Q: What does MACE-MPA-0 (machine-learned potential) give for cubic CsKSnCl6 (F-43m, no. 216)?
A: The enthalpy of formation is -1.62 eV per atom.

Task: estimate the DFT (LDA) result for an anti-CdI2-type tantalum hemicarbide(10-10) slab (13.4 Å film).
Answer: DOS within ~0.2 eV of EF 0.650 states/eV per atom

Q: What does rev-vdW-DF2 give for monoclinic Sn2SSe3 (Pm, no. 6)?
A: The calculated Eg (direct) is 0.664 eV.

Task: estimate the HSE06@PBE result for a perovskite barium zirconium sulfide(001) slab (10.4 Å film).
Answer: E_vac − E_CBM 4.30 eV

Task: estimate the PBE+D3(BJ) result for a 2D sheet of monoclinic In4Se3S (Cm, no. 8) (2 layers) (remark: doubtful).
Answer: ionization potential (IP) 5.66 eV

Task: estimate the DFT-PBEsol result for an orthorhombic TiCrSi2(100) slab (Imm2, no. 44) (5.9 Å film) (remark: doubtful).
Answer: avg. NN distance rNN 2.410 Å, film thickness (nucleus to nucleus) 4.523 Å and minimum atomic pair distance r_min 2.384 Å

Q: What does mBJ give for Al2GaBAs4 (P-42m)?
A: The electron band mass is 0.25 m_0.

Task: estimate the DFT-r2SCAN result for a cubic CoCu2(311) slab (Fm-3m, no. 225) (6.6 Å film).
Answer: total magnetic moment per atom 0.64 Bohr magnetons per atom

Q: What does MACE-MPA-0 (machine-learned potential) give for ZnPb (Pm-3m)?
A: The V/N is 24.4 Å3/atom.

Task: estimate the DFT-PBEsol result for monoclinic Ge5STe4 (Cm, no. 8).
Answer: B0 45 GPa

Task: estimate the DFT-PBEsol result for an As dopant on a Si site (site 3 of 3) in orthorhombic Ti3Ta2Si3 (Ama2, no. 40) (1 in 12).
Answer: substitution energy 0.07 eV

Task: estimate the HSE06@PBE result for a rock-salt strontium sulfide(110) slab (Fm-3m, no. 225) (8.5 Å film).
Answer: calculated band gap Eg 3.14 eV
Experiment gives bulk SrS (rock salt, Fm-3m) a band gap of 4.3 eV (indirect).